Computed values

- tetragonal PtHfO<sub>4</sub> (I4<sub>1</sub>md), on the lattice of GePtO4: HSE calculated band gap 3.41 eV
- triclinic SnCdCuAgSeS<sub>3</sub> (P1), +1.5% biaxial strain in the (010) plane: DFT-LDA (remark: doubtful: the gap is so narrow that the bands may be crossed or inverted) calculated band gap 0.03 eV
- monoclinic Ir<sub>3</sub>Ru<sub>2</sub>NiSc<sub>6</sub> (C2/m), +1% uniaxial strain along [010]: HSE calculated band gap 0.00 eV
- triclinic AlPS<sub>3</sub>Se (P1), +1.6% biaxial strain in the (001) plane: WC calculated band gap 1.88 eV